{"compound": "Mn3Al2Sn", "space_group": "P-3m1", "method": "DFT-HSE06", "remark": "doubtful: it relaxed to a cell whose proportions differ from the given one's by over 8%", "lowest optical phonon at the zone centre (negative if imaginary) [cm⁻¹]": 86.57}
{"compound": "In4Sb3P", "space_group": "Cm", "system": "-1% uniaxial strain along [001]", "method": "HISS", "volume [Å³ per atom]": 31.7}